First-principles data

| compound | space group | system | functional | result |
|---|---|---|---|---|
| TaNbCN | R3m | - | PBEsol | density of electronic states g(E) within roughly 0.2 eV on either side of the Fermi level 0.295 states/eV per atom; mean Fermi velocity ⟨vF⟩ 7.751 10⁵ m/s; free-carrier plasma energy averaged over all directions 7.064 eV; ab-plane unscreened plasma frequency 7.988 eV; Drude plasma energy ħω_p along the c axis 4.700 eV; direction-averaged ρλ 8.562 10⁻¹⁶ Ω m² |
| Pd2CuAl3 | P-3m1 | - | HSE06 | density of electronic states g(E) within roughly 0.2 eV on either side of the Fermi level 0.170 states/eV per atom |
| NbMoSi4 | P4/mmm | - | SCAN+rVV10 | density of electronic states g(E) within roughly 0.2 eV on either side of the Fermi level 0.230 states/eV per atom |
| WPt3 | Pm-3m | in the WNi3 lattice | OFR2 | density of electronic states g(E) within roughly 0.2 eV on either side of the Fermi level 1.069 states/eV per atom; mean Fermi velocity ⟨vF⟩ 4.185 10⁵ m/s |
| Sn4PbGeSi2 | Cm | -1.5% equibiaxial strain in (001) | HSE06 | density of electronic states g(E) within roughly 0.2 eV on either side of the Fermi level 0.040 states/eV per atom; energy difference ΔE with respect to the unstrained lattice 4.090 meV/atom; mean in-plane normal stress in the tension-positive convention -1.522 GPa |
| CdTi4SnC2 | P-6m2 | - | mBEEF | density of electronic states g(E) within roughly 0.2 eV on either side of the Fermi level 0.355 states/eV per atom |
| LiTcCl6 | C2/m | - | BEEF-vdW | density of electronic states g(E) within roughly 0.2 eV on either side of the Fermi level 1.462 states/eV per atom |
| ZrRuSe | F-43m | - | SCAN | density of electronic states g(E) within roughly 0.2 eV on either side of the Fermi level 0.105 states/eV per atom |
| RuCo8 | I4/mmm | - | PBEsol+SOC | density of electronic states g(E) within roughly 0.2 eV on either side of the Fermi level 1.427 states/eV per atom; maximum local spin moment 1.645 μB; magnitude of the largest atomic orbital magnetic moment 0.078 μB |
| LaPt2GaGe | I4mm | - | PBEsol | density of electronic states g(E) within roughly 0.2 eV on either side of the Fermi level 0.759 states/eV per atom; elastic modulus C11 164.5 GPa; elastic modulus C12 75.34 GPa; elastic modulus C13 110.8 GPa; elastic modulus C33 177.4 GPa; elastic modulus C44 30.65 GPa |
| Ta4CoSi | I422 | - | BLYP | density of electronic states g(E) within roughly 0.2 eV on either side of the Fermi level 0.897 states/eV per atom |
| VH | Cccm | - | WC | density of electronic states g(E) within roughly 0.2 eV on either side of the Fermi level 0.350 states/eV per atom; mean Fermi velocity ⟨vF⟩ 4.104 10⁵ m/s |
| BaCuIn | P-6m2 | - | PBEsol | density of electronic states g(E) within roughly 0.2 eV on either side of the Fermi level 0.696 states/eV per atom; mean Fermi velocity ⟨vF⟩ 5.070 10⁵ m/s; polycrystalline shear modulus in the Voigt-Reuss-Hill approximation 11.33 GPa; Hill Young's modulus EH 30.89 GPa; elastic modulus C11 60.80 GPa; elastic modulus C12 43.46 GPa |
| ZrVBi | I4/mmm | on the lattice of ZrVSb | HSE06 | density of electronic states g(E) within roughly 0.2 eV on either side of the Fermi level 0.437 states/eV per atom |
| TaW2MoP4 | Pmm2 | - | PBEsol | density of electronic states g(E) within roughly 0.2 eV on either side of the Fermi level 0.435 states/eV per atom; polycrystalline shear modulus in the Voigt-Reuss-Hill approximation 141.5 GPa; Hill Young's modulus EH 355.2 GPa; VRH Poisson's ratio 0.255; polycrystalline longitudinal elastic wave velocity vl 6.254 km/s; polycrystalline transverse sound velocity 3.587 km/s |
| VSTe | P3m1 | - | PBEsol+SOC | density of electronic states g(E) within roughly 0.2 eV on either side of the Fermi level 0.885 states/eV per atom; maximum local spin moment 1.125 μB; magnitude of the largest atomic orbital magnetic moment 0.013 μB |
| Al4N3P | P3m1 | at 6 GPa | r²SCAN | density of electronic states g(E) within roughly 0.2 eV on either side of the Fermi level 0.036 states/eV per atom |
| TiNbSi2 | Immm | in the TiVSi2 lattice | PBEsol | density of electronic states g(E) within roughly 0.2 eV on either side of the Fermi level 0.505 states/eV per atom; mean Fermi velocity ⟨vF⟩ 5.381 10⁵ m/s; free-carrier plasma energy averaged over all directions 6.003 eV; direction-averaged ρλ 9.102 10⁻¹⁶ Ω m² |
| Hf4AsC2S | P-6m2 | in the Hf4AuC2S lattice | WC | density of electronic states g(E) within roughly 0.2 eV on either side of the Fermi level 0.299 states/eV per atom |
| TiWB | Cmcm | - | r²SCAN | density of electronic states g(E) within roughly 0.2 eV on either side of the Fermi level 0.470 states/eV per atom; direction-averaged ρλ 11.57 10⁻¹⁶ Ω m² |
| NbAuAl | P63/mmc | - | PBEsol | density of electronic states g(E) within roughly 0.2 eV on either side of the Fermi level 0.680 states/eV per atom; polycrystalline shear modulus in the Voigt-Reuss-Hill approximation 77.26 GPa; Hill Young's modulus EH 201.6 GPa; elastic modulus C11 291.0 GPa; elastic modulus C12 142.8 GPa; elastic modulus C13 114.4 GPa |
| MnP-type NiSi | Pnma | under uniaxial strain of -3% in the [001] direction | LDA | density of electronic states g(E) within roughly 0.2 eV on either side of the Fermi level 0.221 states/eV per atom; energy difference ΔE with respect to the unstrained lattice 4.946 meV/atom; uniaxial stress (+ tensile, − compressive) -4.846 GPa |
| MnP-type VS | - | applied [001]–[100] shear of +2.25% | r²SCAN | density of electronic states g(E) within roughly 0.2 eV on either side of the Fermi level 0.871 states/eV per atom; energy difference ΔE with respect to the unstrained lattice 2.627 meV/atom; shear component of the stress tensor 2.732 GPa |
| TaSi2CGe2 | Imm2 | - | r²SCAN | density of electronic states g(E) within roughly 0.2 eV on either side of the Fermi level 0.311 states/eV per atom |
| LaCo4Al3 | R-3m | - | r²SCAN | density of electronic states g(E) within roughly 0.2 eV on either side of the Fermi level 0.710 states/eV per atom |
| Sc4SiSe3 | I4/mmm | +1% uniaxial strain along [100] | PBEsol | density of electronic states g(E) within roughly 0.2 eV on either side of the Fermi level 0.411 states/eV per atom; energy difference ΔE with respect to the unstrained lattice 1.268 meV/atom; uniaxial stress (+ tensile, − compressive) 1.972 GPa |
| C11b Cr2Al | I4/mmm | -2% uniaxial strain along [100] | HSE06 | density of electronic states g(E) within roughly 0.2 eV on either side of the Fermi level 0.453 states/eV per atom; mean Fermi velocity ⟨vF⟩ 5.012 10⁵ m/s; energy difference ΔE with respect to the unstrained lattice 5.847 meV/atom; uniaxial stress (+ tensile, − compressive) -7.847 GPa |
| VB | Cmcm | on the lattice of TiB | LDA | density of electronic states g(E) within roughly 0.2 eV on either side of the Fermi level 0.379 states/eV per atom; mean Fermi velocity ⟨vF⟩ 3.434 10⁵ m/s |
| LaAu2AgZn2 | P-3m1 | on the lattice of SrAu2AgZn2 | HSEsol | density of electronic states g(E) within roughly 0.2 eV on either side of the Fermi level 0.515 states/eV per atom |
| RhAl3 | P6_3/mmc | - | PBEsol | density of electronic states g(E) within roughly 0.2 eV on either side of the Fermi level 0.210 states/eV per atom; polycrystalline shear modulus in the Voigt-Reuss-Hill approximation 56.47 GPa; Hill Young's modulus EH 149.9 GPa; elastic modulus C11 234.6 GPa; elastic modulus C12 162.9 GPa; elastic modulus C13 48.12 GPa |
| Ti4RuCu | P4/mmm | in the Ti4RuAg lattice | HSE03 | density of electronic states g(E) within roughly 0.2 eV on either side of the Fermi level 0.536 states/eV per atom |
| TiAg2Al3 | Pm | - | PBEsol | density of electronic states g(E) within roughly 0.2 eV on either side of the Fermi level 0.382 states/eV per atom; polycrystalline shear modulus in the Voigt-Reuss-Hill approximation 45.67 GPa; Hill Young's modulus EH 120.3 GPa; free-carrier plasma energy averaged over all directions 4.401 eV; direction-averaged ρλ 16.04 10⁻¹⁶ Ω m²; VRH Poisson's ratio 0.317 |